| formula | symmetry | system | theory | remark | κ_lat(200 K) [W/m·K] | κ_lat(400 K) [W/m·K] | κ_lat(600 K) [W/m·K] |
|---|---|---|---|---|---|---|---|
| c-BN | - | F_N, neutral, 1e20 defects/cm³ | r2SCAN + T-matrix and Boltzmann transport | this method missed its lab check; rough, as a distortion around the defect is nearly unstable | 464 | 293 | 250 |
| cubic GaP | - | S_P, charge +1, no free-carrier scattering, 1e20 defects/cm³ | r2SCAN + T-matrix and Boltzmann transport | this method missed its lab check on dopants that give free carriers; the defect's scattering is probably a little low | 125 | 59.4 | 37.6 |
| diamond cubic Si | Fd-3m | Er on Si's site, charge +1, Er relaxed off the site, no free-carrier scattering, 1e20 defects/cm³ | r2SCAN + T-matrix and Boltzmann transport | this method missed its lab check on dopants that give free carriers; rough, as its electronic state depends on the k-points; sensitive to a small gap between the defect's levels | 57.3 | 37.6 | 29.2 |
| β-Ga2O3 | C2/m, #12 | As_O, threefold (two tetrahedral Ga neighbors) O site, charge -1, As relaxed off the site, no free-carrier scattering, 1e20 defects/cm³, averaged over directions | r2SCAN + T-matrix and Boltzmann transport | this method missed its lab check on dopants that give free carriers; the defect's scattering is probably a little low | 20.2 | 10.6 | 7.37 |
| zincite (ZnO) | - | H_i, charge +1, no free-carrier scattering, 1e20 defects/cm³, averaged over directions | r2SCAN + T-matrix and Boltzmann transport | this method missed its lab check on dopants that give free carriers; the defect's scattering is probably a little low; rough, as an atom is too loosely held to be harmonic | 40.4 | 21.7 | 14.6 |
| alpha-GaN | - | O_i, charge +1, 1 unpaired electron, no free-carrier scattering, 1e20 defects/cm³, averaged over directions | HSE06 (partly with r2SCAN force constants) + T-matrix and Boltzmann transport | the same calculation in r2SCAN missed its lab check on dopants that give free carriers; the defect's scattering is probably a little low; leaves out scattering by the defect's spin or reorientation; from a small supercell, whose images affect the defect strongly | 215 | 108 | 74.8 |
| rock-salt MgO | - | Nb_Mg, charge +3, no free-carrier scattering, 1e20 defects/cm³ | PBEsol (partly with r2SCAN force constants) + T-matrix and Boltzmann transport | the same calculation in r2SCAN missed its lab check on dopants that give free carriers; the defect's scattering is probably a little low | 51.7 | 28.5 | 19.5 |
| 3C-SiC | F-43m | Rh on C's site, charge +1, no free-carrier scattering, 1e20 defects/cm³ | r2SCAN + T-matrix and Boltzmann transport | this method missed its lab check on dopants that give free carriers; the defect's scattering is probably a little low; may not be converged in the phonon mesh | 260 | 169 | 126 |